Calculated properties

monoclinic HfO₂ (#14), N–Ti complex (Nᵢ–Ti_Hf) by PBE0 (remark: Ti_Hf–N_i(-3) can rearrange into a lower defect; Ti_Hf–N_i can rearrange into a lower defect) → (-1/-3) transition level above the valence band 3.98 eV